DFT results

compound; space group; theory; result; experiment
C14 YOs₂; -; vdW-DF3-opt2; mean atomic volume 17.8 A^3/atom; -
spinel CuRh₂S₄; Fd3̄m, No. 227; optB86b-vdW; lattice constant a 9.810 angstrom; a = 9.79 Å (spinel)